When a C_Zn center in MgZnSe2 (space group P-4m2) (chemically ordered alloy) is calculated with r2SCAN+rVV10 with HSE06 band edges, the zero-phonon line for electron capture in charge state +1 is 1.55 eV, the Franck–Condon relaxation energy on electron trapping by the +1 charge state is 0.82 eV, the avg. phonon energy (e⁻ capture at q = +1) is 30 meV, the Huang–Rhys factor S (lower bound, electron capture, q = +1) is 27.0, the classical electron capture barrier for charge state +1 is 0.16 eV and the luminescence band width at 300 K for capture of an electron by the defect with charge +1 is 0.51 eV.